ZrMo (space group Imma) by DFT (r2SCAN) -> ω_p 5.19 eV, square root of the mean-square Fermi velocity 4.63 ×10⁵ m/s, λ × ρ_0 8.96 ×10⁻¹⁶ Ω m², minimum plasma frequency 4.27 eV, ħω_p (max) 6.30 eV, electrical resistivity times electron mean free path (ρ·λ) for transport along the best axis 5.89 ×10⁻¹⁶ Ω m²
Ca₄SnP (space group P4/mmm, tetragonal) by DFT (r2SCAN) -> B_0 40 GPa